Simulation summary

- bixbyite In2O3 (space group Ia-3), Tc on In's site, charge +1, spin 3/2, on the In site with 6 O at a mean 2.18 Å, about S6 symmetry, nucleus: In with 6 O at 2.12 to 2.22 Å, 3.84 Å from the atom with the most spin, mean of 6 alike: PBEsol on HSE06 geometries (remark: the isotropic part lacks core polarization) A_iso(¹¹⁵In) 14.6 MHz, ¹¹⁵In anisotropic HF coupling A_aniso (A∥ = A_iso + 2A_aniso) 0.77 MHz